rev-vdW-DF2//r2SCAN+rVV10 gives the reaction Ti(NMe2)4 → C8H23N4Ti* + H* (by C-H scission; Ti(NMe2)4 = tetrakis(dimethylamido)titanium) on bare Co(0001) (0.84 nm² cell) (remark: r2SCAN+rVV10 missed its lab check on barriers; crowded by its periodic images) an Ea from the adsorbed state of 0.47 eV and an energy of the transition state with respect to the separated reactants of -1.32 eV.
HSE06-D3(BJ)//r2SCAN+rVV10 predicts that the reaction O-H* + O-GaEt2* → (O)2GaEt* + C2H6 (later ligand exchange; following O-H* + GaEt3 → O-GaEt2* + C2H6; the grafted Ga is bonded to one O and one OH of the surface) on hydroxylated α-Al₂O₃ substrate, (0001) face, bridging OH site density 15.3 nm⁻² (A = 1.37 nm² per surface cell) (remark: r2SCAN+rVV10 missed its lab check on barriers) has an activation energy of 1.10 eV and a ΔE‡_rev (adsorbed products) of 1.67 eV.
r2SCAN+rVV10 gives the reaction SiHCl3(g) → SiHCl2* + Cl* (dissociative adsorption; the two halves go to facing atoms of two dimer rows) at whichever two nearby dimer atoms give the lowest path (bare Si and bare Si) on clean Ge(001)-2×1, with its top layer of Si (2.56 nm² cell) (remark: this method missed its lab check on barriers; a barrierless path may exist) an activation barrier from the adsorbed state of 0.17 eV, an ETS − E(separated reactants) of -0.31 eV, an activation energy of the reverse reaction of 1.55 eV and an overall energy barrier (largest rise from any state to a later one) of 0.17 eV.
r2SCAN+rVV10 predicts that the reaction MoO2Cl2 → MoO2Cl* + Cl* on OH-terminated wz-CoO(0001), 5.7 bridge-bonded OH per nm², a model for cobalt's native oxide (A = 1.40 nm² per cell) (remark: this method missed its lab check on barriers; includes a rearrangement of the surface; other bonds change too) has an Ea from the adsorbed state of 0.61 eV.
optB88-vdW//r2SCAN+rVV10 gives the reaction HexSH → C6H13S* + H* (by S-H scission, opening one of the surface's Si-N bonds; HexSH = hexanethiol) on amorphous Si₃N₄ with 4.3×10¹⁴ cm⁻² NH₂ and 4.3×10¹⁴ cm⁻² NH (A = 1.16 nm² per cell) (remark: r2SCAN+rVV10 missed its lab check on barriers; its edge-sharing tetrahedra may be unusually reactive; one patch of a glass that a learned potential made; the slab has a lower form) an Ea from the adsorbed state of 0.77 eV and an energy of the transition state with respect to the separated reactants of -0.26 eV.
RPBE//r2SCAN+rVV10 gives the reaction O-SiH(NMe2)2* → O-SiH2(NMe2)* + MeN=CH2 (β-hydride elimination; following O-H* + SiH(NMe2)3 → O-SiH(NMe2)2* + HNMe2; the grafted Si is bonded to one O of the surface) on amorphous SiO2 with 4.1 OH per nm² (1.45 nm² cell) (remark: not checked against measurements; one patch of a glass that a learned potential made) an activation energy of 3.04 eV and a ΔE‡_rev (adsorbed products) of 1.50 eV.
RPBE//r2SCAN+rVV10 gives the reaction Ge2H6(g) → GeH3* + GeH3* (dissociative adsorption) at the two atoms of one dimer (bare Ge and bare Ge) on Ge(001)-(2×1):Cl surface, apart from the reacting sites (A = 2.56 nm² per surface cell) (remark: r2SCAN+rVV10 missed its lab check on barriers; a lower path may exist) an activation barrier from the adsorbed state of 1.13 eV, an ETS − E(separated reactants) of 1.04 eV and an activation energy of the reverse reaction of 1.99 eV.
optB88-vdW//r2SCAN+rVV10 gives the reaction IiPr → C9H15N2* + H* (by C-H scission, with the H going to the surface's N; IiPr = 1,3-diisopropylimidazol-2-ylidene) on bare TiN(100) (1.16 nm² cell) (remark: r2SCAN+rVV10 missed its lab check on barriers; crowded by its periodic images) an Ea from the adsorbed state of 1.19 eV and an energy of the transition state with respect to the separated reactants of -0.61 eV.
rev-vdW-DF2//r2SCAN+rVV10 gives the reaction In (adatom) + Si (top layer) → In (top layer) + Si (adatom) (an adatom's exchange into the top layer) on clean Si(001)-2x1 with its in-plane lattice constant changed by −1.5% (A = 2.29 nm² per surface cell) (remark: not checked against measurements) an activation energy of 1.68 eV and an activation energy of the reverse reaction of 0.67 eV.
r2SCAN+rVV10 predicts that the reaction Hf(NEtMe)4 → C12H31HfN4* + H* (by C-H scission; Hf(NEtMe)4 = tetrakis(ethylmethylamido)hafnium) on bare W(110) (1.13 nm² cell) (remark: this method missed its lab check on barriers; crowded by its periodic images) has an Ea from the adsorbed state of 0.43 eV and an energy of the transition state with respect to the separated reactants of -3.41 eV.
r2SCAN+rVV10 gives the etch step CHF3(g) → CHF2 (on 1 O and 1 Ti) + F (on 1 Ti) (CHF3 breaking its C-F bond) on clean anatase TiO₂ (101) slab (surface area of 1.16 nm² per cell) (remark: not checked against measurements) an intrinsic activation energy (relative to the adsorbed reactant) of 1.59 eV, an ETS − E_separated reactants of 1.06 eV, an activation energy of the reverse reaction of 2.39 eV and an overall barrier (largest rise from any state to a later one) of 1.59 eV.
r2SCAN+rVV10 predicts that the reaction CH3* + H* → CH4(g) (recombinative desorption) at two neighbouring top atoms (Ga-CH3 and Ga-H) on otherwise H-covered In0.25Ga0.75N(0001) (H on three top atoms in four, 1.11 nm² cell) (remark: this method missed its lab check on barriers; one random arrangement of the alloy) has an activation energy of 2.46 eV and a ΔE‡_rev (adsorbed products) of 0.65 eV.
rev-vdW-DF2//r2SCAN+rVV10 gives the ligand transfer F* + SiCl4 → Cl* + SiFCl3, which hands Cl to a top Ga atom (originally bonded to 3 F and 2 O) on F-terminated β-Ga₂O₃(010) (11.6 F/nm²) (surface area of 1.37 nm² per cell) (remark: r2SCAN+rVV10 missed its lab check on barriers; the surface is metastable, as it has a lower form) an intrinsic activation energy (relative to the adsorbed reactant) of 0.38 eV, an ETS − E_separated reactants of -0.13 eV and a barrier for the reverse step, starting from the adsorbed products of 0.48 eV.
r2SCAN+rVV10 predicts that the etch step (*Si)2(*SiCl)SiCl + HCl(g) → (*Si)(*SiCl)SiCl2 + *SiH (HCl breaking the Si-Si back bond; biaxially strained by +2%) on Si(100)-2×1 with the dangling bond of every dimer atom saturated by one Cl (simulation cell of 1.23 nm²) (remark: this method missed its lab check on barriers) has an energy barrier from the adsorbed reactants to the transition state of 1.50 eV, an energy of the transition state with respect to the infinitely separated reactants of 1.33 eV, a reverse barrier height of 1.34 eV and an overall energy barrier (largest rise from any state to a later one) of 1.50 eV.
RPBE//r2SCAN+rVV10 predicts that the reaction BH2* → BH* + H* (decomposition of an adsorbed fragment; the group's H moves to a surface Si atom that is three or more bonds from its site, and its B atom bonds to a surface Si atom that is bonded to its site) at the two atoms of one dimer (Si-BH2 and Si-H) on otherwise clean Si(001)-(2×1) with one C substituent in the nearest equivalent top site unbonded to the site (A = 2.36 nm² per surface cell) (remark: r2SCAN+rVV10 missed its lab check on barriers; the reference surface relaxed to a lower form; the surface rearranged as it relaxed) has an activation energy of 1.21 eV and an activation energy of the reverse reaction of 0.71 eV.
rev-vdW-DF2//r2SCAN+rVV10 gives the reaction HfCl4 → HfCl3* + Cl* on bare Pt(111) (1.07 nm² cell) (remark: r2SCAN+rVV10 missed its lab check on barriers; its electronic state is in doubt) an Ea from the adsorbed state of 0.29 eV and an energy of the transition state with respect to the separated reactants of -1.20 eV.
RPBE//r2SCAN+rVV10 predicts that the reaction Zn (adatom) + In (top layer) → Zn (top layer) + In (adatom) (an adatom's exchange into the top layer) on clean InP(110) (1.47 nm² cell) (remark: not checked against measurements) has an activation energy of 1.09 eV and an activation energy of the reverse reaction of 1.48 eV.
r2SCAN+rVV10 gives the reaction [C2F3O2]* + Hf(NMe2)4 → NMe2* + [C2F3O2]Hf(NMe2)3* (Hf(NMe2)4 = tetrakis(dimethylamido)hafnium) at a full inhibitor layer of CF3COOH (bound by CF3COOH → C2O2F3* + ½ H2; 6.1 per nm²) on bare Cu(111) (1.48 nm² cell) (remark: not checked against measurements; a lower path may exist; from a constrained structure, not a true saddle; the adsorbed precursor is ionized, so this holds only at about one per cell) an Ea from the adsorbed state of 4.68 eV.
RPBE//r2SCAN+rVV10 predicts that the ligand transfer F* + NbCl5 → Cl* + NbFCl4, which hands Cl to a top Hf atom (originally bonded to 5 F and 3 O) on fluorinated m-HfO₂(1̄11), F areal density 18.3 × 10¹⁴ cm⁻² (surface area of 1.31 nm² per cell) (remark: r2SCAN+rVV10 missed its lab check on barriers; a higher saddle may lie on the way; the starting site has a lower form; the surface is metastable, as it has a lower form; this method's largest rise lies between other states) has an intrinsic activation energy (relative to the adsorbed reactant) of 0.90 eV, an ETS − E_separated reactants of 1.88 eV and a barrier for the reverse step, starting from the adsorbed products of 1.64 eV.
HSE06-D3(BJ)//r2SCAN+rVV10 predicts that the etch step *NH + HCl(g) → Cl (on 1 Ga) + *NH-H (HCl splitting its H-Cl bond) on GaN(10-10), with one NH2 on each top Ga and one H on each top N (0.99 nm² cell) (remark: not checked against measurements; a barrierless path may exist; a higher saddle may lie on the way; the saddle covers only a later part of the step) has a barrier height above the first point on the reaction path of 0.38 eV, an energy of the transition state with respect to the infinitely separated reactants of 1.06 eV and an overall energy barrier (largest rise from any state to a later one) of 1.06 eV.
r2SCAN+rVV10 gives the etch step *RuOF2 + *F → RuOF3(g) (the Ru is an adatom, and takes F from the terrace) on F-covered Ru(0001) (4.0 F atoms per nm² on the terrace) (surface area of 1.01 nm² per cell) (remark: not checked against measurements; other bonds change too) an activation energy of 0.51 eV and a barrier for the reverse step, starting from the adsorbed products of 0.42 eV.